Calculated properties

1. zinc-blende boron nitride, Mn$_\text{B}$ center, charge +2, spin 1, about Td symmetry, nucleus: B with 4 N at 1.56 to 1.58 Å, 4.44 Å from the atom with the most spin, mean of 12 alike: HSE (remark: in a test radical the isotropic part was over 25% off the all-electron value) ¹¹B Fermi contact term A$_{iso}$ 0.07 MHz, ¹¹B anisotropic hyperfine constant b (A∥ = a + 2b) 0.30 MHz